Calculated properties

## MoPdPt (Cmmm), 1 + 1 superlattice
hybrid DFT (HSE06) results
bulk modulus: 250 GPa

## tetragonal Al2InGd (P4/mmm, #123)
PET-OMat-S (machine-learned potential) results
bulk modulus: 68 GPa

## rhombohedral Cd3CoMg2 (R-3m, #166)
MACE-MPA-0 (machine-learned potential) results
bulk modulus: 64 GPa

## orthorhombic PtPdB (Pmn2_1, #31), superlattice, 1/1 stacking
hybrid DFT (HSE06) results
bulk modulus: 209 GPa

## rhombohedral GaAgCuRuSc4 (R3m, #160), superlattice, 1/1 stacking
SevenNet-0 (machine-learned potential) results
bulk modulus: 90 GPa

## SrZrAs2 (P63/mmc)
SevenNet-0 (machine-learned potential) results
bulk modulus: 59 GPa

## monoclinic ordered CuCNSe0.5S0.5 (Pm, #6), superlattice, 1/1 stacking
PET-OMAD-S (machine-learned potential) results
bulk modulus: 49 GPa

## tetragonal Sr4SbBiO (I4mm, #107)
MACE-MPA-0 (machine-learned potential) results
bulk modulus: 40 GPa

## FeCo2Pt2Pd3 (I4mm), 1 + 1 superlattice
EAM (force field) results
bulk modulus: 220 GPa

## tetragonal CoFeSrP2 (I-4m2, #119)
MACE-MPA-0 (machine-learned potential) results
bulk modulus: 92 GPa

## tetragonal AlZnY2 (P4/mmm, #123)
PET-OMAD-S (machine-learned potential) results
bulk modulus: 60 GPa

## rutile WO2 (P42/mnm)
DFT-PBEsol results
bulk modulus: 314 GPa

## monoclinic Pt5IrWMo (Cm, #8), superlattice, 2/2 stacking
PET-OMat-S (machine-learned potential) results
bulk modulus: 272 GPa

## Rb2SrCaAsP (Pm), 2 + 2 superlattice
DFT (r2SCAN) results
bulk modulus: 22 GPa

## orthorhombic ordered Zn0.5Cd0.5As2 (P222_1, #17), superlattice, 2/2 stacking
PET-MAD-S 1.6+D3(BJ) (machine-learned potential) results
bulk modulus: 48 GPa

## rocksalt YN
DFT-PBEsol results
bulk modulus: 171 GPa